Ge substituted at the Zr position in non-crystalline ZrB2, avg. over sites; r2SCAN meta-GGA (remark: not checked against measurements; a learned potential made the glass; some hops differ from the host atom's; sites were chosen for an easy hop of the host's atom); binding energy to a neighbouring Zr vacancy (positive if they attract): 0.15 eV